Gd2Mn17C3 (R-3m) | PBE+U | lattice constant a: 8.594 Å | lattice constant c: 12.50 Å
K2Sr3La2O7 (Immm) | PBEsol | lattice constant a: 3.758 Å | lattice constant b: 4.971 Å | lattice constant c: 27.13 Å | density: 4.788 g/cm³ | mean distance to the nearest neighbour: 2.404 Å | shortest distance from O to its first shell of neighbours: 2.288 Å
Ca8Rh2Co3 (Pm-3m, no. 221) | PBE | lattice constant a: 6.864 Å
NbVO4 (Cmmm), +2.25% uniaxial strain along [001] | r2SCAN | lattice constant a: 6.504 Å | lattice constant b: 6.599 Å | lattice constant c: 3.086 Å | density: 5.210 g/cm³ | mean distance to the nearest neighbour: 1.984 Å | shortest distance from Nb to its first shell of neighbours: 1.961 Å
alpha-MnTe (P63/mmc) | PBE | lattice constant a: 4.100 Å | lattice constant c: 6.446 Å | density: 6.461 g/cm³ | mean distance to the nearest neighbour: 2.864 Å; vs experiment: a = 4.143 Å (α, NiAs type, 293 K), density = 6 g/cm³ (hexagonal, 298 K)
Sr2SnTiO6 (P4/mmm, no. 123) | PBE | lattice constant a: 4.030 Å | lattice constant c: 8.026 Å | density: 5.577 g/cm³ | mean distance to the nearest neighbour: 2.147 Å
CdMnSe2 (C2/m, no. 12), +0.5% biaxial strain in the (010) plane | PBEsol | lattice constant a: 14.44 Å | lattice constant b: 3.848 Å | lattice constant c: 6.797 Å | density: 6.480 g/cm³ | mean distance to the nearest neighbour: 2.709 Å | shortest distance from Se to its first shell of neighbours: 2.670 Å
InAl3P4 (Pm), at 0.5 GPa | PBEsol | lattice constant a: 6.444 Å | lattice constant b: 3.920 Å | lattice constant c: 6.792 Å | density: 3.094 g/cm³ | mean distance to the nearest neighbour: 2.378 Å